Simulation summary

When the interface of Si0.5Ge0.5 on Ge(001) is calculated with r²SCAN (remark: the alloy is an ordered stand-in), the valence-band offset (Si0.5Ge0.5 minus Ge) is -0.09 eV and the conduction-band offset (Si0.5Ge0.5 minus Ge) is -0.13 eV.